Computed values

The (110) surface of Hf2RuNi (space group Fm-3m) (6.8 Å film) was studied in PBE, where its calculated electronic band gap equals 0.00 eV.
Within PBE+D3(BJ), NaLiBa2Ca4N2 (space group Amm2) (remark: doubtful: it includes the strain energy of another functional's geometry) is found to have a formation energy of -0.38 eV atom⁻¹.
Within PBE+D3(BJ), a 2D sheet of ordered Sn0.5Ge0.5Se2 (space group P2/m) (number of layers: 2) is found to have an energy of cleavage of 0.38 J/m².
A (100)-oriented surface of GeSi5 (space group I-4m2) (7.7 Å slab, dangling bonds saturated with H) was studied in WC (remark: doubtful: it includes the strain energy of another functional's geometry), where its excess energy per unit surface area vs. the bulk and free H2 molecules equals 0.198 J/m².